* 4H-Ge, +1.2% biaxial strain in the (11-20) plane: HSE06 calculated electronic band gap 0.34 eV
* monoclinic La2IrAg intermetallic (P21/m, no. 11): HSE06 calculated electronic band gap 0.00 eV
* SrRhGe2Si (I4mm): PBEsol calculated electronic band gap 0.00 eV
* tetragonal La2NiC2 (lanthanum nickel carbide) (I4/mmm, no. 139): HSE06 calculated electronic band gap 0.00 eV
* GeSi5C6 (P31m), on the lattice of SnSi5C6: PBEsol calculated electronic band gap 2.30 eV
* rhombohedral Ta5Nb2 intermetallic (R-3m, no. 166): HSE06 calculated electronic band gap 0.00 eV
* orthorhombic InAlPAs (Pmc21, no. 26): PBEsol calculated electronic band gap 1.11 eV
* monoclinic WMo2C3 (tungsten molybdenum carbide) (Cm, no. 8): PBEsol calculated electronic band gap 0.00 eV